First-principles data

When Ag replacing Cu in Cl2Cu3H6O6Zn (space group P-3m1) (1 out of 6) is calculated with r²SCAN+rVV10, the net spin moment of the cell is 6 μB and the largest spin moment on one atom is 0.707 μB.

We ran r²SCAN+SOC on Mo6Nb2Ti(001) (space group P-1) (15.1-Å-thick slab) and found that its density of states within about 0.2 eV of the Fermi level is 0.762 states/eV per atom.

When a neutral Pt interstitial in BiPt2Sb (space group P-6m2) (periodic cell with 32 atoms) is calculated with AM05, the density of states within about 0.4 eV of the Fermi level is 0.505 states/eV per atom.

We ran rMS-RPBEl on CoGaZr2 (space group P21/m) and found that its density of states within about 0.4 eV of the Fermi level is 0.819 states/eV per atom.

When W3MoGeSi7 (space group Imm2) is calculated with AM05, the density of states within about 0.4 eV of the Fermi level is 0.136 states/eV per atom.

We ran r²SCAN+D3(BJ) on Cl substituting for Se (next to 2 Ir and 1 Ni) in IrNiSe4 (space group C2/m) (1 in 24) and found that its substitution energy is -0.5 eV.

We ran r2SCAN meta-GGA on Ga2Hf3Ru4Sc3 (space group I4/mmm) and found that its volume is 17 Å³/atom.

We ran SG4 on Ag5Au4In(100) (space group C2/m) (7.2-Å-thick slab) (remark: doubtful: it includes the strain energy of another functional's geometry) and found that its surface energy is 1.2 J/m2.

When CsI5Rb4 (space group Immm) is calculated with PET-OMat-S (machine-learned potential), the bulk modulus is 9 GPa.

When InPd3Sn2(110) (space group Cmcm) (12.2-Å-thick slab) is calculated with r2SCAN meta-GGA, the work function is 4.4 eV.

We ran r²SCAN+SOC on a neutral Y vacancy (12-fold site) in AlGa2Y6 (space group P-62m) (27-site supercell, all Δμ = 0 relative to the elemental phases) (remark: doubtful: it includes the strain energy of another functional's geometry) and found that its formation energy is 1.6 eV.

When Ba replacing Ca (6-fold site) in Ca4IrO6 (space group R-3c) (1 out of 16) is calculated with DFT-LDA, the net spin moment of the cell is 4 μB and the largest spin moment on one atom is 0.575 μB.